Calculated properties

Calculations on Bi5 In1 Sr2 [I4/mmm] with PET-OMat-S (machine-learned potential) yield a cell volume per atom of 32.3 Å3/atom.
With HSE06@PBE, we obtain for a 2D sheet of ordered As2S1.5Te1.5 (biaxial strain ε∥ = -3%) (remark: doubtful) an electron affinity of 4.77 eV.
Calculations on Al5 Sc1 Ti4 [P4/mmm] with DFT (r2SCAN) (remark: doubtful: it includes the strain energy of another functional's geometry) yield a formation enthalpy of -0.45 eV/atom.
With DFT-PBEsol, we obtain for Ag1 Hg2 In1 S4 [Cm] a reflectivity at 589 nm of 27.15 %, an index of refraction at 589 nm of 3.046, an imaginary part of the refractive index at 589 nm of 0.596, an index of refraction at 193 nm of 2.138 and an imaginary part of the refractive index at 193 nm of 1.678.
Calculations on Co2 Cu1 Ga4 Ir1 [R-3m] with MACE-MPA-0 (machine-learned potential) yield a bulk modulus B0 of 166 GPa.
Calculations on C2 N2 Te1 [Cmce] with HSE06+D3 yield a CBM effective mass of 1.26 mₑ.
Calculations on Cd1 O6 Zn5 [P3m1] with DFT (r2SCAN) yield a mass per unit volume of 5.895 g/cc, an average nearest-neighbor distance of 1.986 Å, a cell length a of 3.284 Å, a cell parameter along the c axis of 16.15 Å and an average of the 4 shortest interatomic distances from the Cd site of 2.166 Å.
With r2SCAN+rVV10, we obtain for C10H6Se2 [P-1] (at 1 GPa) a CBM effective mass of 1.20 mₑ.